optB88-vdW predicts that Fe3IrN (space group Pm-3m) has a total magnetic moment per atom of 1.46 μ_B/atom.

DFT-HSE06 predicts that Mn2Hg5Ga (space group Pbam) (remark: not the ground state) has a total magnetic moment per atom of 0.00 μ_B/atom.

DFT-HSE06 predicts that EuFCl (space group P4/nmm) (+2% uniaxial strain along [001]) has a total magnetic moment per atom of 2.33 μ_B/atom.

LC-ωPBE predicts that O (space group P41212) (at 4 GPa) has a total magnetic moment per atom of 1.00 μ_B/atom.

PBEsol+SOC predicts that MnPd (space group P4/mmm) (at 3 GPa) (remark: not the ground state) has a total magnetic moment per atom of 2.16 μ_B/atom.

DFT-r2SCAN predicts that CrIn2Se2S2 (space group Imma) (spins ferromagnetic) has a total magnetic moment per atom of 0.52 μ_B/atom.

r2SCAN+D3(BJ) predicts that C12H24MnN6O2S4 (space group P21/c) (at 4 GPa) has a total magnetic moment per atom of 0.10 μ_B/atom.

DFT-r2SCAN gives Sr3FeBi2O9 (space group P-3m1) a total magnetic moment per atom of 0.30 μ_B/atom.